Calculated properties

| Formula | Symmetry | System | Theory | Remark | Formation energy E_f [eV] |
|---|---|---|---|---|---|
| skutterudite nickel triphosphide | - | neutral P self-interstitial (P_i), 32-atom simulation cell, Ni-rich chemical potentials | MACE-MPA-0 (machine-learned potential) | - | 1.96 |
| Sn4Ge3Si5 | Cm | neutral Si vacancy (site 1 of 5), 36-atom cell, from the pure elements | DFT-LDA | doubtful: it includes the strain energy of another functional's geometry | 1.42 |
| KLaTi2O6 | P4/mmm, No. 123 | neutral missing La atom (VLa), 40-atom host supercell, chemical potentials taken from the elemental phases | SevenNet-0 (machine-learned potential) | - | 11.84 |
| KZnBi | P4/nmm, No. 129 | neutral antisite Bi on the Zn sublattice (BiZn), 24-atom host supercell, chemical potentials taken from the elemental phases | DFT-LDA | doubtful: it includes the strain energy of another functional's geometry | 0.46 |
| InGa2Al3N6 | P3m1, No. 156 | neutral H at an interstitial site (H_i), 36-atom host supercell, chemical potentials taken from the elemental phases | GGA-PBE | doubtful: it includes the strain energy of another functional's geometry | 1.96 |
| Zr2TaC2N | I4/mmm | neutral H interstitial, 30-atom cell, from the pure elements | MS2 | doubtful: it includes the strain energy of another functional's geometry | 1.30 |
| In2GaAl3P6 | Cm, No. 8 | neutral missing P atom (VP) (site 4 of 4), 36-atom host supercell, chemical potentials taken from the elemental phases | GGA-PBEsol | doubtful: it includes the strain energy of another functional's geometry | 2.99 |
| In2Ga3N5 | R3m, No. 160 | neutral missing N atom (VN) (site 1 of 5), 30-atom host supercell, chemical potentials taken from the elemental phases | SevenNet-l3i5 (machine-learned potential) | - | 1.26 |
| zinc-blende SiGe | F-43m, No. 216 | neutral antisite Ge on the Si sublattice (GeSi), 32-atom simulation cell, Si-rich chemical potentials | GGA-PBEsol | - | -0.09 |
| GaLuO3 | Cm, No. 8 | neutral missing Ga atom (VGa) (4-fold site), 30-atom host supercell, chemical potentials taken from the elemental phases | r²SCAN+D4 | doubtful: it includes the strain energy of another functional's geometry | 8.98 |
| HfZrNbN3 | Imm2, No. 44 | neutral antisite Nb on the Hf sublattice (NbHf), 30-atom host supercell, chemical potentials taken from the elemental phases | GGA-PBE | - | 1.37 |
| Ga3AlP3As | R3m, No. 160 | neutral missing As atom (VAs), 32-atom host supercell, chemical potentials taken from the elemental phases | GGA-PBEsol | - | 3.41 |
| ScNbO4 | Pmc21 | neutral O vacancy (site 2 of 4), 24-atom cell, from the pure elements | GGA-PBE | - | 5.14 |
| YScSiO5 | C2, No. 5 | neutral Y self-interstitial (Y_i), 32-atom host supercell, chemical potentials taken from the elemental phases | GGA-PBEsol | - | 3.99 |
| B3Al3P5As | Pmm2 | neutral As interstitial, 24-atom cell, from the pure elements | optB88-vdW | doubtful: it includes the strain energy of another functional's geometry | 3.74 |
| Zn3SSeTe | P3m1, No. 156 | neutral antisite Zn on the Te sublattice (ZnTe), 24-atom host supercell, chemical potentials taken from the elemental phases | PET-OMat-S (machine-learned potential) | - | 2.77 |
| W2GeSi3 | Amm2, No. 38 | neutral missing W atom (VW) (next to 2 Ge and 8 Si), 36-atom host supercell, chemical potentials taken from the elemental phases | r²SCAN+D3(BJ) | doubtful: it includes the strain energy of another functional's geometry | 3.21 |
| RhIr3O8 | P2/m, No. 10 | neutral missing O atom (VO) (site 2 of 4), 24-atom host supercell, chemical potentials taken from the elemental phases | r²SCAN | doubtful: it includes the strain energy of another functional's geometry | 3.65 |
| GaAl4N5 | R3m | neutral Al-on-Ga antisite, 40-atom cell, from the pure elements | GGA-PBEsol | - | -1.80 |
| ZrPtSi | F-43m, No. 216 | neutral Cu at an interstitial site (Cu_i), 24-atom host supercell, chemical potentials taken from the elemental phases | GGA-PBEsol | - | 1.35 |
| Sc3In2N5 | C2/m, No. 12 | neutral antisite In on the Sc sublattice (InSc) (site 2 of 2), 30-atom host supercell, chemical potentials taken from the elemental phases | GGA-PBEsol | - | 4.50 |
| Ga2AlN3 | Cm, No. 8 | neutral missing Ga atom (VGa) (site 1 of 4), 24-atom host supercell, chemical potentials taken from the elemental phases | PBE+D3(BJ) | doubtful: it includes the strain energy of another functional's geometry | 7.43 |
| Hg3ZnSe2Te2 | P1 | neutral Zn vacancy, 32-atom cell, from the pure elements | WC | doubtful: it includes the strain energy of another functional's geometry | 1.76 |
| InGaPAs | P3m1 | neutral Ga-on-In antisite, 36-atom cell, from the pure elements | GGA-PBEsol | - | -0.46 |
| Ga2Al2N3As | Pm | neutral N vacancy (site 1 of 3), 32-atom cell, from the pure elements | PET-OMAD-S (machine-learned potential) | - | 2.90 |
| Hf2Zr2C3N | R-3m, No. 166 | neutral N self-interstitial (N_i), 32-atom host supercell, chemical potentials taken from the elemental phases | GGA-PBE | doubtful: it includes the strain energy of another functional's geometry | 2.98 |
| Sr2CuO3 | Immm | neutral Sr interstitial, 30-atom cell, from the pure elements | MACE-MPA-0 (machine-learned potential) | - | 2.40 |
| halite (common salt) | - | neutral Cu at an interstitial site (Cu_i), 32-atom simulation cell, Na-rich chemical potentials | MACE-MPA-0 (machine-learned potential) | - | 2.37 |
| Ir4In5Ga3 | P-43m, No. 215 | neutral antisite Ga on the In sublattice (GaIn) (site 3 of 3), 48-atom host supercell, chemical potentials taken from the elemental phases | r²SCAN | - | -0.58 |
| Mn2SSe | R-3m, No. 166 | neutral missing Se atom (VSe), 28-atom host supercell, chemical potentials taken from the elemental phases | GGA-PBEsol | - | 2.68 |
| ZrS2 | - | neutral S vacancy in a sheet, 36-atom cell, Zr-rich | r²SCAN | doubtful: it includes the strain energy of another functional's geometry | 0.70 |
| B6N5P | R3, No. 146 | neutral antisite B on the P sublattice (BP), 48-atom host supercell, chemical potentials taken from the elemental phases | GGA-PBE | doubtful: it includes the strain energy of another functional's geometry | 1.88 |